First-principles data

r²SCAN predicts that Tl2HgSe4 (Cmc21) has a mean atomic volume of 30.5 A^3/atom. r2SCAN+U predicts that BaV2F6 (P63/mmc) has a mean atomic volume of 15.6 A^3/atom.